- thortveitite-structured Sc2Si2O7(111)/Au(111) interface: r2SCAN+rVV10 with HSE06 band edges electron barrier 2.99 eV
- Y2Si (101) in I4/mmm: r2SCAN surface energy 1.1 J/m²
- Hf5ZnSn3 in P63/mcm: r2SCAN net moment 0.0 μB per atom
- Ti2AlN(0001) grown on c-BN(111)A, lattice match 4: r2SCAN+rVV10 (remark: this method failed a lab check: work of separation) work of separation 5.06 J/m²
- SnO(001) grown on Bi2TeO5(100): r2SCAN+rVV10 work of separation 0.293 J/m², shortest distance across 3.30 Å, interface dipole 0.334 eV
- MgSb2O6(001) grown on TiO2(100) (P4_2/mnm), lattice match 2: r2SCAN+rVV10 work of separation 1.15 J/m², shortest distance across 1.87 Å, interface dipole -0.314 eV
- Fm-3m Ag(100) on I4/m Ga2Te5(121): r2SCAN+rVV10 (remark: this method failed a lab check: work of separation) work of separation 1.15 J/m²
- Mo3Ga(111) grown on Ru(0001): r2SCAN+rVV10 work of separation 5.09 J/m², shortest distance across 2.49 Å, contact potential -1.10 eV